compound  symmetry  case  theory  pair binding energy (energy cost of separating the pair) for Y_Hf⁰ + Y_Hf⁰ -> (Y_Hf–Y_Hf)⁰ [eV]  pair binding energy (energy cost of separating the pair) for Y_Hf⁻ + Y_Hf⁻ -> (Y_Hf–Y_Hf)²⁻ [eV]
polar orthorhombic hafnium oxide  #29  (Y_Hf–Y_Hf) defect complex  HSE  0.30  -0.14